First-principles data

At the r²SCAN level, monoclinic AlGaInN3 (Cm) shows a shortest distance from Al to its first shell of neighbours of 1.878 Å and a longest distance from Al to its first shell of neighbours of 1.919 Å.

At the r²SCAN level, Al3InS6 (Cm) shows a shortest distance from Al to its first shell of neighbours of 2.206 Å and a longest distance from Al to its first shell of neighbours of 2.320 Å.